Calculated properties

[LAK] Na₂Rb₃SiP₃ [Pnma, no. 62]: average volume per atom = 30 Å^3/atom
[r2SCAN] HfSr₃O₅ [P-4n2, no. 118]: magnetic moment per atom = 0.0 μB per atom
[r2SCAN+rVV10] Co₃NbP₂ [P2₁/m, no. 11] (remark: the magnetic order is undecided): largest atom-resolved magnetic moment = 1.32 μ_B, μ0M = 0.27 T, magnitude of the spin polarization at the Fermi level = 70 %, ferromagnetic stabilization energy relative to the lowest competing magnetic order = 2 meV per magnetic atom
[r2SCAN] Mo₂VN₄ [Pnnm, no. 58]: largest atom-resolved magnetic moment = 0.75 μ_B, μ0M = 0.00 T, magnitude of the spin polarization at the Fermi level = 0.00 %, ferromagnetic stabilization energy relative to the lowest competing magnetic order = -71 meV per magnetic atom
[r2SCAN+U] MoO2 [I41/amd]: largest atom-resolved magnetic moment = 1.25 μ_B, μ0M = 0.60 T, magnitude of the spin polarization at the Fermi level = 100 %
[r2SCAN] Ga₃Cu₅Cr₂ [P2₁/m, no. 11]: largest atom-resolved magnetic moment = 3.23 μ_B, μ0M = 0.00 T, magnitude of the spin polarization at the Fermi level = 0.00 %
[r2SCAN] Sc₂Ca₃Si₃O₁₂ garnet: modulus of elasticity in shear = 81 GPa, Young's modulus (Y) = 205 GPa
[r2SCAN] Co₂Fe₂B [Pmmn, no. 59]: μ0M = 1.73 T, magnitude of the spin polarization at the Fermi level = 7 %, ferromagnetic stabilization energy relative to the lowest competing magnetic order = -5 meV per magnetic atom [experiment: Co2Fe2B (amorphous): saturation magnetisation 1.499 T]